DFT results

At the r²SCAN level, rhombohedral Ag3Pt2 (R-3m, no. 166) shows a total magnetic moment per atom of 0.00 μB per atom.
At the r²SCAN level, cubic NTa3Zr3 (Fd-3m, no. 227) shows a minimum anti-site pair energy of 1.09 eV.
According to r2SCAN+U, calcium-ferrite-type CaCo2O4 has a ρ_calc of 5.64 g/cm3 and an energy relative to the most stable decomposition products of 39 meV per atom.
As measured, Sb2O3 (phase not stated) has a band gap of 4.2 eV. At the r2SCAN+rVV10 level, Sb2O3 (P-3m1) shows a calculated Eg of 2.95 eV.